Computed values

MS-PBEl run on GaMgNi2 (P4/mmm, tetragonal), (110) face, 4.1 Å film (remark: doubtful) finished: density of states within about 0.2 eV of the Fermi level = 0.785 states/eV per atom
PBEsol run on Tb2Fe2CSi2 (C2/m), (010) surface, 7.8 Å film finished: density of states within about 0.2 eV of the Fermi level = 2.430 states/eV per atom, spin polarisation near the Fermi level = -68.29 %, largest spin moment on one atom = 5.910 μB
r2SCAN+SOC run on GeS2Sc3 (Immm, orthorhombic), (001) face, 11.2 Å film finished: density of states within about 0.2 eV of the Fermi level = 0.406 states/eV per atom
r2SCAN+rVV10 run on Al5Co4Ir (Cmmm, orthorhombic) finished: density of states within about 0.2 eV of the Fermi level = 0.394 states/eV per atom
PBEsol run on TiMo3 (Immm), (010) surface, 8.8 Å film finished: density of states within about 0.2 eV of the Fermi level = 1.007 states/eV per atom
r²SCAN run on Pd6SnTe2 (P-62m, hexagonal), (10-10) face, 19.3 Å film finished: density of states within about 0.2 eV of the Fermi level = 0.425 states/eV per atom
r2SCAN+rVV10 run on Ag3Cu7 (P4/mmm, tetragonal), (110) face, 6.0 Å film (remark: doubtful) finished: density of states within about 0.2 eV of the Fermi level = 0.413 states/eV per atom
PBEsol run on Bi4In5Sn2 (P2/m, monoclinic), (001) face, 11.0 Å film (remark: doubtful) finished: density of states within about 0.2 eV of the Fermi level = 0.478 states/eV per atom
WC run on AuGaSc (P63/mmc, hexagonal) finished: density of states within about 0.2 eV of the Fermi level = 0.641 states/eV per atom
r²SCAN run on Ge2In4Sr3 (C2/m, monoclinic), (010) face, 9.2 Å film finished: density of states within about 0.2 eV of the Fermi level = 0.429 states/eV per atom
BEEF-vdW run on Cr4Ru, (100) film, about 10 Å thick ({210} on the underlying cubic axes), with W for the outermost Cr finished: density of states within about 0.2 eV of the Fermi level = 1.080 states/eV per atom
HSE06 run on Sn4Ti6Y (R-3m, rhombohedral), (10-11) face, 4.8 Å film finished: density of states within about 0.2 eV of the Fermi level = 0.674 states/eV per atom
HSE06 run on FeMn3, slab cut parallel to the (0001) plane, about 12 Å thick ({0001} on the underlying hexagonal axes) finished: density of states within about 0.2 eV of the Fermi level = 0.555 states/eV per atom
HSE06 run on C2Ge2Nb3Ti (P3m1, trigonal) finished: density of states within about 0.2 eV of the Fermi level = 0.390 states/eV per atom
HISS run on PdSi2Zr2 (Immm, orthorhombic), (100) face, 7.6 Å film finished: density of states within about 0.2 eV of the Fermi level = 0.615 states/eV per atom
PBEsol run on SrZn2Al2, (100) film, about 8 Å thick (on the ordered crystal's own axes) (remark: doubtful) finished: density of states within about 0.2 eV of the Fermi level = 0.468 states/eV per atom
WC run on N2YZr (R-3m, rhombohedral), (11-20) face, 13.2 Å film finished: density of states within about 0.2 eV of the Fermi level = 0.318 states/eV per atom
PBEsol run on Al2As3B3Sb2 (Imm2, orthorhombic), (010) face, 3.7 Å film (remark: doubtful: the cells may differ in a second way, such as a distortion that only some of them made, so their differences needn't come from the stated change) finished: density of states within about 0.2 eV of the Fermi level = 0.276 states/eV per atom
rVV10 run on NdTe3 (Cmcm), sheet, 1 layer (remark: doubtful) finished: density of states within about 0.2 eV of the Fermi level = 0.507 states/eV per atom, spin polarisation near the Fermi level = 44.13 %
PBEsol run on AsBa2Pt6Si (R-3m, rhombohedral), (11-20) face, 10.0 Å film finished: density of states within about 0.2 eV of the Fermi level = 0.401 states/eV per atom
LDA run on SSbU (P4/nmm, tetragonal), (100) face, 10.0 Å film finished: density of states within about 0.2 eV of the Fermi level = 2.038 states/eV per atom, spin polarisation near the Fermi level = 85.20 %, largest spin moment on one atom = 1.944 μB
MVS run on CaIrPtSi2 (P4/nmm, tetragonal), (100) face, 6.1 Å film finished: density of states within about 0.2 eV of the Fermi level = 0.460 states/eV per atom
PBEsol run on In3Se (R-3m, rhombohedral), (10-10) face, 3.4 Å film (remark: doubtful) finished: density of states within about 0.2 eV of the Fermi level = 0.240 states/eV per atom
HSE12s run on BaGa2Si2Sr2 (Immm, orthorhombic) finished: density of states within about 0.2 eV of the Fermi level = 0.256 states/eV per atom
WC run on NbPd2Zr3, slab cut parallel to the (110) plane, about 10 Å thick ({110} on the underlying cubic axes) finished: density of states within about 0.2 eV of the Fermi level = 1.343 states/eV per atom
r²SCAN run on Hf2O (Pnnm, orthorhombic) finished: density of states within about 0.2 eV of the Fermi level = 0.270 states/eV per atom
rVV10 run on LaTe2S (Cmcm) finished: density of states within about 0.2 eV of the Fermi level = 0.178 states/eV per atom, shear modulus (Hill average) = 24.62 GPa, Young's modulus (Hill average) = 62.54 GPa, Poisson's ratio (Hill average) = 0.270
r²SCAN run on Ir3Rh (Pm-3m), (111) surface, 4.4 Å film (remark: doubtful) finished: density of states within about 0.2 eV of the Fermi level = 1.258 states/eV per atom
optB88-vdW run on Ti2W (I4/mmm, tetragonal), (110) face, 6.8 Å film finished: density of states within about 0.2 eV of the Fermi level = 1.691 states/eV per atom
HSE06 run on HfZrCuSi4, (001) film, about 7 Å thick (on the ordered crystal's own axes), with Au for the outermost Cu (remark: doubtful) finished: density of states within about 0.2 eV of the Fermi level = 0.433 states/eV per atom
PBEsol run on Ca2Cu3 (P-3m1, trigonal), (11-20) face, 8.2 Å film finished: density of states within about 0.2 eV of the Fermi level = 0.569 states/eV per atom
PBEsol run on GeNiZr4 (I422, tetragonal), (100) face, 6.5 Å film finished: density of states within about 0.2 eV of the Fermi level = 1.085 states/eV per atom